{"compound": "NiAuBi3", "space_group": "P63mc", "method": "r2SCAN+rVV10", "theoretical electronic band gap [eV]": 0.0}
{"compound": "VFeOsAl", "space_group": "F-43m", "method": "r2SCANh", "theoretical electronic band gap [eV]": 0.4}
{"compound": "Zr8B6N4Te", "space_group": "P-6m2", "method": "r2SCAN meta-GGA", "theoretical electronic band gap [eV]": 0.0}
{"compound": "Al2W3N6", "space_group": "P63/mcm", "method": "HSE06 hybrid DFT", "theoretical electronic band gap [eV]": 0.9}
{"compound": "CsAlS3", "space_group": "P21/c", "method": "HSE06 hybrid DFT", "theoretical electronic band gap [eV]": 3.7}
{"compound": "CaAg2ZrO4", "space_group": "P2/c", "method": "HSE06 hybrid DFT", "theoretical electronic band gap [eV]": 3.5}
{"compound": "Zn(SH)2", "space_group": "Fdd2", "method": "HSE06 hybrid DFT", "theoretical electronic band gap [eV]": 4.3}
{"compound": "Ag15Cu8Hg(PO4)8", "space_group": "P1", "method": "r2SCAN meta-GGA", "theoretical electronic band gap [eV]": 0.3}
{"compound": "SrRuH8", "space_group": "I41/acd", "method": "HSE06 hybrid DFT", "theoretical electronic band gap [eV]": 4.5}
{"compound": "K2H(CN)", "space_group": "R3m", "method": "HSE06 hybrid DFT", "theoretical electronic band gap [eV]": 4.7}
{"compound": "Hf2ZrO6", "space_group": "P21/c", "method": "HSE06 hybrid DFT", "theoretical electronic band gap [eV]": 5.5}
{"compound": "Ag8MnGa7O8SeS7", "space_group": "P1", "method": "HSE06 hybrid DFT", "theoretical electronic band gap [eV]": 0.8}
{"compound": "CaMn3GaAl7Te16", "space_group": "P1", "method": "HSE06 hybrid DFT", "theoretical electronic band gap [eV]": 2.1}
{"compound": "AgInTeS", "space_group": "I212121", "method": "HSE06 hybrid DFT", "theoretical electronic band gap [eV]": 1.2}
{"compound": "Sr2BiI", "space_group": "I41/amd", "method": "HSE06 hybrid DFT", "theoretical electronic band gap [eV]": 1.4}
{"compound": "Y2Nb2O7", "space_group": "I41md", "method": "HSE06 hybrid DFT", "theoretical electronic band gap [eV]": 1.0}
{"compound": "TlTiSbO6", "space_group": "P312", "method": "HSE06 hybrid DFT", "theoretical electronic band gap [eV]": 3.0}
{"compound": "Be6CdH12", "space_group": "R-3", "method": "HSE06 hybrid DFT", "theoretical electronic band gap [eV]": 3.2}
{"compound": "TlZnO(AsO4)", "space_group": "Pnnm", "method": "HSE06 hybrid DFT", "theoretical electronic band gap [eV]": 2.2}
{"compound": "V2O5·3H2O", "space_group": "P1", "method": "HSE06 hybrid DFT", "theoretical electronic band gap [eV]": 3.0}
{"compound": "Cu2Mo4O13", "space_group": "P-1", "method": "HSE06 hybrid DFT", "theoretical electronic band gap [eV]": 1.7}
{"compound": "CaYO2", "space_group": "P4/mmm", "method": "DFT (PBEsol)", "theoretical electronic band gap [eV]": 0.0}
{"compound": "HfNb2C3", "space_group": "P63/mmc", "method": "r2SCAN meta-GGA", "theoretical electronic band gap [eV]": 0.0}
{"compound": "Ca2MnAsN", "space_group": "P4/mmm", "method": "HSE06 hybrid DFT", "theoretical electronic band gap [eV]": 0.7}
{"compound": "LuBi3O6", "space_group": "R-3", "method": "HSE06 hybrid DFT", "theoretical electronic band gap [eV]": 3.6}
{"compound": "WSi2N4", "space_group": "P63/mmc", "method": "HSE06 hybrid DFT", "theoretical electronic band gap [eV]": 3.0}
{"compound": "Ba8Bi3AsSe2", "space_group": "C2", "method": "HSEsol", "theoretical electronic band gap [eV]": 1.3}
{"compound": "CsRbK2HfO4", "space_group": "Ima2", "method": "r2SCAN+rVV10", "theoretical electronic band gap [eV]": 3.1}
{"compound": "MnV4O8(AsO4)3", "space_group": "P-4", "method": "r2SCAN+rVV10", "theoretical electronic band gap [eV]": 1.2}
{"compound": "half-Heusler ZrNiGe", "method": "rev-vdW-DF2", "theoretical electronic band gap [eV]": 0.7}
{"compound": "Cd2SCl2", "space_group": "P-3m1", "method": "HSE06+D3", "theoretical electronic band gap [eV]": 3.0}
{"compound": "RbSbO3", "space_group": "P6322", "method": "r2SCAN+rVV10", "theoretical electronic band gap [eV]": 3.5}